## AuAs3O8 [C2/m]
r2SCAN results
formation enthalpy: -1.0 eV atom⁻¹

## W2Cr3Fe [Amm2, #38]
MS1 results
formation enthalpy: 0.2 eV atom⁻¹

## Cs2HgClBr3 [Immm]
PBEsol results
formation enthalpy: -1.4 eV atom⁻¹

## Sc4GaC2Sb [P-6m2, #187]
AM05 results
remark: doubtful: it includes the strain energy of another functional's geometry
formation enthalpy: -0.6 eV atom⁻¹